Computed values

amorphous ternary oxide containing indium and zinc in a mole ratio of 1 to 1, In atom (bonded to 5 O at 2.08 to 2.22 Å), no defects, quench #4; r2SCAN meta-GGA (remark: such values missed their lab check, which had only other elements; a learned potential made the glass); quadrupole coupling constant C_Q of ¹¹⁵In 359 MHz; η_Q 0.05
tricarbonyl(2,3-dimethylbutadiene)ruthenium adsorbed on TiN(111), with a full layer of NH in the places of the next N, coverage 1.08 per nm², intact; r2SCAN+rVV10 (remark: not checked against measurements; an idealized termination); binding energy to the surface (negative if bound) -0.67 eV
In-Ga-Zn oxide (amorphous, 1:3:2 metal atomic ratio), metal atom (of those within 4 Å) whose 1s level changes most at an O vacancy (charge +2); HSE06 ΔSCF on r2SCAN geometries (remark: not checked against measurements; a learned potential made the glass; some sites include a lasting rearrangement of the glass); 1σ spread of the Ga 2p core-level binding-energy shift over 7 sites where that atom is Ga 0.16 eV
In4AsP3 (P-43m), O on P's site, an ordered alloy, with the pure elements as reservoirs; r2SCAN+rVV10 with HSE06 band edges (remark: not checked against measurements); E_form (E_F at midgap) -1.00 eV; most stable charge state with the Fermi level at midgap 1 e
reaction [Ru(H2O)6]³⁺ + C2H3O2⁻ ⇌ [Ru(C2H3O2)(H2O)5]²⁺ + H2O in aqueous solution, ligand, in any protonation state: acetate; PBE0-D3(BJ)/SMD//B3LYP-D4 with 12 explicit outer waters (remark: the same calculation in ωB97M-V/SMD missed its lab check; the method's mean absolute error on like measurements is 2.2 log units; a structure keeps a stray imaginary mode); log stability constant (log₁₀ K) at 25 °C 5.4
c-boron nitride, vacancy–vacancy complex (V_B–V_N), charge +1, spin 1/2, about Cs symmetry, nucleus: N with 3 B at 1.47 to 1.50 Å, 2.74 Å from the atom with the most spin, mean of 2 alike; PBEsol on HSE06 geometries; ¹⁴N isotropic hyperfine coupling constant 12.4 MHz; axial part b of the ¹⁴N hyperfine interaction (A∥ = a_iso + 2b) 6.70 MHz; quadrupolar coupling constant C_Q for nitrogen-14 -1.68 MHz; spin-up minus spin-down electron count in the atom's Voronoi cell 0.131 electrons
α-Al2O3 (R-3c), Ge on Al's site next to N on O's site, charge 0, C1 symmetry, local vibrational mode: the only one; r2SCAN meta-GGA (remark: its lab check passed, but had no case like this); harmonic frequency 943 1/cm; harmonic LVM frequency (defect nitrogen as ¹⁵N instead of ¹⁴N) 918 1/cm
vdW trilayer of WSe2 (AbA, bottom), MoSe2 (CaC, middle) and WSe2 (AbA, top), site order bottom to top, uppercase = anion, coherently strained layers; DFT-LDA (remark: not checked against measurements); interlayer gap d between layers 1 and 2 from the bottom, measured between facing atomic planes 3.068 Å; interlayer gap d between layers 2 and 3 from the bottom, measured between facing atomic planes 3.068 Å
Os lattice-matched in-plane to an Ti(0001) substrate; RPBE (remark: the same calculation in r2SCAN+rVV10 missed its lab check on wetting; the slab's magnetism may be an artefact; includes a change of the substrate itself); energy change per atom on transferring metal from its unstrained bulk to monolayer 1 (negative when it wets) -0.07 eV; ΔE_f (ML 2) per atom vs. unstrained bulk metal 0.98 eV; change in surface free energy from the first ML at 0 K, with the metal chemical potential set to the bulk metal -0.15 J m⁻²; mean adatom binding energy in the first ML, gas-phase atom reference (positive = bound) 7.66 eV; energy cost per atom of placing the first monolayer in the second layer, with the substrate's top layer above it -0.27 eV
NiSi2 (Fm-3m), Ni on Si's site paired with one Si vacancy; DFT (PBEsol) (remark: not checked against measurements; which defect holds an off-stoichiometry is unsure); pairing energy (Si vacancy and Ni on Si's site, isolated defects minus complex) -0.12 eV
amorphous ternary oxide containing gallium and zinc in a mole ratio of 1 to 5, O atom (bonded to 2 Ga and 1 Zn; 3.15 Å from the defect) at an O vacancy holding one H (charge -1; as H on metal; the missing O was bonded to 1 Ga and 3 Zn; nearest metals Zn at 1.4 Å, Zn at 1.9 Å, Zn at 2.0 Å, Ga at 2.3 Å and Zn at 3.3 Å); r2SCAN meta-GGA (remark: not checked against measurements; a learned potential made the glass; it may ionize in a larger cell; metals trap two of the electrons, and in HSE06 such forms are almost never as stable as charge +1; without the cell's charged background, about 0.2 eV higher per unit of positive charge; with the core hole its sign may differ); ΔE_B(O 1s, initial state) with respect to the pristine-film O average -0.03 eV; initial-state ΔBE(O 1s) vs. the same atom without the defect -0.03 eV
antipolar orthorhombic (Pbca) HfO2 with Er on 12.5% of the cation sites and compensating vacancies on 3.12% of the O sites, stress-free, one quasi-random Hf28Er4O62 cell; r2SCAN+rVV10; average Bader charge per Er atom 2.21 e; average Bader charge per Hf atom 2.72 e; average Bader charge per O atom -1.37 e
two-atom system of uncharged Li and Co in free space, lowest-energy state found, zero impact parameter, as a function of c.m. collision energy; scalar-relativistic LDA (remark: not checked against measurements); closest-approach distance at 1 eV 1.362 Å; closest-approach distance at 3 eV 1.212 Å; closest-approach distance at 10 eV 1.000 Å; closest-approach distance at 30 eV 0.810 Å; closest-approach distance at 100 eV 0.599 Å; closest-approach distance at 300 eV 0.4142 Å
clean amorphous InGaZnO4 surface, C atom (in C2H6Al; bonded to 3 H and Al) of reacted AlMe3 (split into C2H6Al (on O and Zn) and CH3 (on In)), adsorbed at an areal density of 0.86/nm²; PBEsol ΔSCF on r2SCAN+rVV10 geometries (remark: its lab check passed, but had no case like this; one small patch, and a learned potential made the glass; other products may be lower); E_B(C 1s) (adsorbate-free surface E_vac = 0, calibrated to one experimental line) 289.11 eV
antiparallel ZrSe2 homobilayer switching from AbC AcB to AbC BaC stacking by interlayer sliding, layers pressed together at 4 GPa, registry given from bottom to top, anions as capital letters; optB86b-vdW (remark: the same calculation in r2SCAN+rVV10 missed its lab check; sensitive to the choice of valence shells); shear domain wall width (Frenkel-Kontorova model) 2.61 nm
bare Mo(110), surface Mo atom (bonded to 10 Mo; level with the surface's top heavy atom; one of 16 alike); RPBE ΔSCF on r2SCAN+rVV10 geometries; Mo 3d5/2 BE (vs. E_F, one-point calibration to experiment) 227.68 eV; ΔBE(Mo 3d5/2) vs. the substrate peak -0.21 eV
In-Ga-Zn oxide (amorphous, 1:3:6 metal atomic ratio), O atom (bonded to 2 Ga and 1 Zn; 3.00 Å from the defect) at an O vacancy (charge 0; the missing O was bonded to 1 In, 2 Ga and 1 Zn; nearest metals Ga at 1.7 Å, Ga at 1.7 Å, Zn at 1.8 Å, In at 2.7 Å and Ga at 3.2 Å); LAK on r2SCAN geometries (remark: such values missed their lab check; a learned potential made the glass); ¹⁷O quadrupole coupling constant (C_Q) 4.67 MHz
In-Ga-Zn oxide (amorphous, 2:2:1 metal atomic ratio), In atom (with a share of the trapped electrons; neighbours O at 2.13, 2.22 and 2.32 Å; nearest metal In at 2.77 Å; 4.4 Å from the defect) at interstitial H (charge -1; as a hydroxyl; nearest metals In at 2.5 Å, In at 2.7 Å, Ga at 2.8 Å, In at 2.8 Å and In at 2.9 Å); r2SCAN meta-GGA (remark: not checked against measurements; a learned potential made the glass; metals trap two of the electrons, and in HSE06 such forms are almost never as stable as charge +1; without the cell's charged background, about 0.2 eV higher per unit of positive charge; with the core hole its sign may differ); ΔE_B(In 1s, initial state) with respect to the pristine-film In average 0.57 eV; initial-state ΔBE(In 1s) vs. the same atom without the defect -0.10 eV
freestanding (001)-oriented Hf0.5Zr0.5O2 thin film 6 cation layers thick, cut from the ferroelectric orthorhombic Pca2_1 phase, polar axis c, Hf and Zr in alternate planes, 1×2 cell, with 2 × (OH⁻ added on the positive face and H⁺ added on the negative face), doped with 1 Si for Hf per 53 Å² cell, dopants in the outermost cation layer at the polarization's positive face; r2SCAN+rVV10 (remark: not checked against measurements); average effective coordination number (ECN) of silicon atoms 4.6; average Si bond length 1.725 Å; average q_Bader(Si) 3.19 e; avg. bond-vector change (far from dopants) 0.01 Å
vacancy of S beside a vacancy of S across the layer in free-standing monolayer GeS (puckered); r2SCAN+rVV10 + spin-orbit coupling (remark: such values missed their lab check); trap level E_t − E_v (+1/0) 0.17 eV; trap depth E_c − E_t (+1/0) 1.79 eV; (+1/0) transition level referenced to vacuum -5.17 eV; trap level E_t − E_v (0/−1) 1.54 eV; trap depth E_c − E_t (0/−1) 0.42 eV; (0/-1) transition level referenced to vacuum -3.80 eV
β-Si3N4 (P63/m), interstitial Rh, charge -1; r2SCAN meta-GGA (remark: such values missed their lab check); N 1s binding energy shift relative to defect-free bulk in the initial-state approximation (single atom 4.2 Å from the defect centre) -0.58 eV
an extra Cu atom in amorphous Nb2O5, Fermi level at mid-gap; DD-PBE0 on r2SCAN geometries (remark: not checked against measurements; a learned potential made the glass); ground-state charge state 2 e
amorphous SiO2 with 4.1 OH per nm², O atom (in CH3O3S; bonded to S; one of 2 alike) of the adsorbed product of the step OH* + MeSO3H → O3SMe* + H2O, coverage 0.69 per nm²; r2SCAN ΔSCF on r2SCAN+rVV10 geometries (remark: not checked against measurements; one small patch, and a learned potential made the glass; the surface is metastable, as it has a lower form; the product may have lower forms); ΔE_B(O 1s) vs. S-bound O in CH3SO3H(g) -0.17 eV; initial-state part of the O 1s shift (relative to O bonded to S in gaseous MeSO3H) 0.81 eV; final-state (screening) part of the O 1s shift (relative to O bonded to S in gaseous MeSO3H) -0.98 eV
gas-phase dissociation AsHMe → AsH + CH3; B2GP-PLYP-D3(BJ)//ωB97X-D3(BJ) (remark: not checked against measurements); D_0 2.43 eV
In-Ga-Zn oxide (amorphous, 2:1:1 metal atomic ratio), O atom (bonded to 1 In and 3 Zn; 3.90 Å from the defect) at interstitial H (charge -1; as a hydroxyl; nearest metals Ga at 2.3 Å, Ga at 2.4 Å, Zn at 2.6 Å, Zn at 2.6 Å and Zn at 2.6 Å); r2SCAN meta-GGA (remark: such values missed their lab check; a learned potential made the glass; it may ionize in a larger cell; metals trap two of the electrons, and in HSE06 such forms are almost never as stable as charge +1); ¹⁷O quadrupole coupling constant (C_Q) -2.39 MHz; η_Q 0.71
Zn/Nb co-substituted wurtzite GaN with cation-site fractions of 16.7% Zn and 8.33% Nb, σ = 0, single SQS configuration, Ga36Zn8Nb4N48; HSE06 hybrid DFT (remark: this method missed its lab check); computed bandgap energy (counting any defect levels) 2.44 eV
M-phase (P21/c) Hf0.5Zr0.5O2 (111) film with 2 layers of metal ions and vacuum on both sides, Hf and Zr on alternate atomic planes, top and bottom surfaces each with 4 × (2 F in place of one O) per 49 Å² cell; r2SCAN+rVV10 (remark: not checked against measurements; it may have no barrier to the lower form; only metastable); effective CN in cation plane 1, counted from the surface of higher vacuum energy 6.3; effective CN in cation plane 2, counted from the surface of higher vacuum energy 6.3
Ba-doped antipolar orthorhombic Pbca HfO2 with 3.12% Ba on the cation sites and 1.56% charge-compensating O vacancies on the O sites, in-plane lattice fixed to the polar phase's (111) plane at +3% biaxial strain, most stable orientation of this phase, one Hf31BaO63 special quasirandom structure; r2SCAN+rVV10 (remark: not checked against measurements); short lattice constant of the pseudocubic cell 5.085 Å; intermediate pseudocubic lattice constant 5.134 Å; largest pseudocubic lattice parameter 5.310 Å
clean (100)-oriented MgO surface, surface Mg atom (bonded to 5 O; 2.2 Å below the adsorbate-free surface's top heavy atom) beside intact adsorbed SiH2Cl2, adsorbed at an areal density of 0.71/nm²; PBEsol ΔSCF on r2SCAN+rVV10 geometries (remark: its lab check passed, but had no case like this; its calibration, in a metal, may not carry over; a bond of the surface opens); E_B(Mg 2p3/2) (adsorbate-free surface E_vac = 0, calibrated to one experimental line) 53.47 eV
gas-phase reaction Ta(NMe2)5 + H2S → Ta(NMe2)4(SH) + HNMe2; transition-state theory on PBE0-D3(BJ) (remark: not checked against measurements; the barrier from the reactants' complex may be much higher); log10 of the effective first-order rate constant in s⁻¹ for 100 Pa of coreactant at 200 °C 0.6; log10 of the effective first-order rate constant in s⁻¹ for 100 Pa of coreactant at 300 °C 0.8; log10 of the effective first-order rate constant in s⁻¹ for 100 Pa of coreactant at 400 °C 0.9
amorphous In2O3, In atom (bonded to 5 O at 2.10 to 2.20 Å), no defects, quench #2; r2SCAN meta-GGA (remark: such values missed their lab check, which had only other elements; a learned potential made the glass; the sign means little, as η is near 1); quadrupole coupling constant C_Q of ¹¹⁵In 195 MHz; η_Q 0.91
ZrO2 in space group Pca2₁ (No. 29), film orientation (001), biaxial strain -1%, switching mode uniform, path with polar and spacer layers exchanged; HSE06 on r2SCAN+rVV10 geometries; computed bandgap energy (at the transition state) 5.88 eV